Simulation summary

formula & case & theory & remark & result \\
\hline
amorphous Ga-Zn oxide (Ga:Zn = 5:1) & Ga atom (bonded to 5 O; 3.57 Å from the defect) at an O vacancy (charge +2; the missing O was bonded to 3 Ga; nearest metals Ga at 1.8 Å, Ga at 1.9 Å, Ga at 2.6 Å, Ga at 3.2 Å and Ga at 3.3 Å) & LAK on r2SCAN geometries & such values missed their lab check; a learned potential made the glass; includes a lasting rearrangement of the glass & ⁷¹Ga NMR quadrupolar coupling parameter C_Q 14.7 MHz \\
amorphous InGaO_x (In/Ga = 1/5) & Ga atom (bonded to 4 O; 3.07 Å from the defect) at an O vacancy (charge 0; the missing O was bonded to 4 Ga; nearest metals Ga at 1.9 Å, Ga at 1.9 Å, Ga at 2.4 Å, Ga at 2.8 Å and Ga at 3.1 Å) & r2SCAN meta-GGA & such values missed their lab check; a learned potential made the glass; includes a lasting rearrangement of the glass; the sign means little, as η is near 1 & ⁷¹Ga NMR quadrupolar coupling parameter C_Q 19.6 MHz; η (EFG) 0.99 \\